First-principles data

TASK predicts that an O vacancy near where SiO$_2$ meets the (1-100) face of 4H-SiC (2.6 Å into the amorphous SiO2 from interface 2, at a site bonded to 2 Si) (remark: one site in one model; a metastable level in HSE06; the same calculation in HSE06 missed its lab check) has a transition level above valence band of 4H-SiC (+2/+1) of 0.07 eV.